{"compound": "otherwise uncovered Ge0.875Sn0.125(001)-2×1, commensurate with the germanium lattice at −1.9% strain", "system": "reaction H* + H* → H2(g) (recombinative desorption) at the two atoms of one dimer (Ge-H and Ge-H), in-plane supercell area 2.56 nm²", "method": "RPBE//r²SCAN+rVV10", "remark": "r2SCAN+rVV10 missed its lab check on barriers; a higher saddle may lie on the way; one random arrangement of the alloy; other bonds change too; the surface rearranged as it relaxed", "activation barrier [eV]": 1.71, "reverse barrier (from the adsorbed products) [eV]": 1.03}
{"compound": "Mo (110), bare", "system": "reaction C6H5* + H2 → C6H6 + H* at a full inhibitor layer of benzenethiol (bound by PhSH → C6H5* + S* + ½ H2; 2.0 per nm²), in-plane cell area 1.54 nm²", "method": "optB88-vdW//r²SCAN+rVV10", "remark": "r2SCAN+rVV10 missed its lab check on layers' densities and losses; a lower path may exist; the saddle may be that of another motion", "activation barrier (from the adsorbed state) [eV]": 0.29, "transition-state energy (relative to the separated reactants) [eV]": 0.20, "largest barrier from a minimum on the path itself [eV]": 0.76}
{"compound": "InGaZnO4 (amorphous, clean surface)", "system": "etch step COF2(g) → COF (on 1 Ga and 1 O) + F (on 2 Zn) (COF2 breaking its C-F bond), A_cell = 1.16 nm²", "method": "RPBE//r²SCAN+rVV10", "remark": "not checked against measurements; a higher saddle may lie on the way; one patch of a glass that a learned potential made; the path starts from an adduct; the saddle covers only a later part of the step", "activation barrier (from the adsorbed state) [eV]": 0.27, "transition-state energy (relative to the separated reactants) [eV]": 0.50, "overall barrier (largest rise from any state to a later one) [eV]": 0.50}
{"compound": "otherwise H-covered Si(110)", "system": "reaction CH3* + H* → CH4(g) (recombinative desorption) at two top atoms that surface each other across a trough (Ge-CH3 and Ge-H), 1.25 nm² cell", "method": "RPBE//r²SCAN+rVV10", "remark": "r2SCAN+rVV10 missed its lab check on barriers; a state with two lone dangling bonds may have a lower, spin-polarized form", "activation barrier (from the start of the path) [eV]": 2.21, "reverse barrier (from the adsorbed products) [eV]": 1.36}
{"compound": "model native oxide of Cu: Cu2O(100), bridging OH coverage 5.6 per nm²", "system": "reaction Ru(dmpd)2 → C14H21Ru* + H* (by C-H scission; Ru(dmpd)2 = bis(2,4-dimethylpentadienyl)ruthenium), in-plane cell area 1.43 nm²", "method": "HSE06-D3(BJ)//r²SCAN+rVV10", "remark": "r2SCAN+rVV10 missed its lab check on barriers", "activation barrier (from the adsorbed state) [eV]": 1.57, "transition-state energy (relative to the separated reactants) [eV]": 0.45}
{"compound": "H-covered Si(001)-2×1", "system": "reaction GaCH3(g) + H* → GaH(CH3)* (insertion in a surface bond) at a surface Si atom, 2.36 nm² cell", "method": "HSE06-D3(BJ)//r²SCAN+rVV10", "remark": "not checked against measurements", "activation barrier (from the adsorbed state) [eV]": 0.90, "transition-state energy (relative to the separated reactants) [eV]": 0.09, "reverse barrier [eV]": 1.44}
{"compound": "a-SiO2 slab with 4.1 surface OH per nm²", "system": "reaction SiMe(NMe2)3 → SiC7H21N3(H)* (in which the surface's O-H bond parts, with what it took from the surface in brackets; SiMe(NMe2)3 = tris(dimethylamino)(methyl)silane), in-plane cell area 1.45 nm²", "method": "ωB97M-V//r²SCAN+rVV10", "remark": "r2SCAN+rVV10 missed its lab check on barriers; one patch of a glass that a learned potential made; the adsorbed and transition states count from slightly different forms of the surface; the reference surface relaxed to a lower form; the slab has a lower form", "activation barrier (from the adsorbed state) [eV]": 0.29}
{"compound": "a-Al2O3 slab with 7.2 surface OH per nm²", "system": "reaction C11H19O2* + H* → Hthd at a full inhibitor layer of 2,2,6,6-tetramethyl-3,5-heptanedione (enol) (bound by Hthd + OH* → C11H19O2* + H2O; 1.8 per nm²), in-plane cell area 1.11 nm²", "method": "optB88-vdW//r²SCAN+rVV10", "remark": "r2SCAN+rVV10 missed its lab check on layers' densities and losses; crowded by its periodic images; one patch of a glass that a learned potential made; the slab has a lower form", "activation barrier [eV]": 1.36}
{"compound": "amorphous Si3N4 with surface densities of 4.3 NH2 and 4.3 NH per nm²", "system": "reaction N-H* + SiMe2(tBu)(NMe2) → N-SiMe2(tBu)* + HNMe2 (SiMe2(tBu)(NMe2) = (tert-butyl)(dimethylamino)dimethylsilane), in-plane cell area 1.16 nm²", "method": "ωB97M-V//r²SCAN+rVV10", "remark": "r2SCAN+rVV10 missed its lab check on barriers; its edge-sharing tetrahedra may be unusually reactive; one patch of a glass that a learned potential made; the slab has a lower form", "activation barrier (from the adsorbed state) [eV]": 1.64, "transition-state energy (relative to the separated reactants) [eV]": 0.83}
{"compound": "otherwise hydrogen-covered GaN(0001) surface", "system": "reaction NH2* + H* → NH3(g) (recombinative desorption) at two neighbouring top atoms (Sc-NH2 and Ga-H), H adatoms at 0.75 per surface atom, 1.05 nm² cell", "method": "ωB97M-V//r²SCAN+rVV10", "remark": "r2SCAN+rVV10 missed its lab check on barriers; the surface rearranged as it relaxed", "activation barrier [eV]": 2.52, "reverse barrier (from the adsorbed products) [eV]": 0.80, "overall barrier (largest rise from any state to a later one, desorption included) [eV]": 3.34}
{"compound": "Pt(111) with 0.9 Br per nm² on its terrace", "system": "etch step *Pt + *Br → PtBr(g) (the Pt is an adatom, and takes Br from the terrace), 1.07 nm² cell", "method": "rev-vdW-DF2//r²SCAN+rVV10", "remark": "not checked against measurements; another form of the site takes a further ligand with no barrier; its electronic state is in doubt; the saddle may be that of another motion", "activation barrier [eV]": 0.20, "reverse barrier (from the adsorbed products) [eV]": 0.60}
{"compound": "adsorbate-free Si(001)-(2×1) with one Sb atom immediately below the reaction site", "system": "reaction SiH2Cl2(g) → SiHCl2* + H* (dissociative adsorption) at the two atoms of one dimer (bare Si and bare Si), in-plane supercell area 2.36 nm²", "method": "r²SCAN+rVV10", "remark": "this method missed its lab check on barriers", "activation barrier (from the adsorbed state) [eV]": 0.23, "transition-state energy (relative to the separated reactants) [eV]": -0.17, "reverse barrier [eV]": 2.01, "overall barrier (largest rise from any state to a later one) [eV]": 0.23}